* (001)-oriented TiPd8 surface [I4/mmm], 5.8 Å thick: MACE-MPA-0 (machine-learned potential) E_surf 1.7 J m⁻²